Calculated properties

Task: estimate the DFT-HSE06 result for delafossite ScCuO2 [#166] (remark: without LO-TO splitting).
Answer: top optical phonon 701 cm-1